Simulation summary

## monoclinic hafnium oxide, H_i-Nb_Hf pair, charge +1, spin 1/2, about C1 symmetry, nucleus: Nb with 7 O at 2.05 to 2.20 Å and 1 H at 2.33 Å, part of the defect and with the most spin
DD-PBE0 on HSE06 geometries results
remark: not checked against measurements
eQV_zz/h of the ⁹³Nb nucleus: -82.0 MHz